Simulation summary

- ordered Hf₀.₅Ti₀.₅SnO₃ [R3, rhombohedral]: r2SCAN with independent particles and HSE06's gap νd 15.0, polarization anisotropy of the absorption onset 0.25 eV, IPA optical dielectric constant 4.14, photovoltaic efficiency limit for an absorber thickness of 500 nm 1.8 %, optical absorption coefficient α at 589 nm 0.00 per μm